Simulation summary

compound & space group & case & theory & result \\
\hline
CaCd₄O₈Sr₃ & Pm, No. 6 & - & HSE06 & computed VBM–CBM gap 1.94 eV \\
lead orthogermanate & Pnma, No. 62 & in the Pb₂SiO₄ lattice & HSE06 & computed VBM–CBM gap 3.97 eV \\
AgI₄Ni & C2, No. 5 & - & r2SCAN & net magnetic moment μ 0.00 μ_B/atom \\
InO₃Sb & Pnma, No. 62 & sheared by +1.2% between the [010] and [001] axes & HSE06 & computed VBM–CBM gap 2.87 eV \\
Ca₂CuF₈ & C2/m, No. 12 & - & HSE06 & computed VBM–CBM gap 1.18 eV \\
CuO₆Sn₂Zn & R3, No. 146 & - & r2SCAN & net magnetic moment μ 0.10 μ_B/atom \\
LaYFe2CGe2 & Cm & +1% uniaxial strain along [100] & SCAN+rVV10 & N(E) within ~0.2 eV of EF 0.493 states/eV per atom \\
Ca2Co2CuO5 & Amm2 & +1% biaxial strain in the (001) plane & PBEsol & computed VBM–CBM gap 0.00 eV \\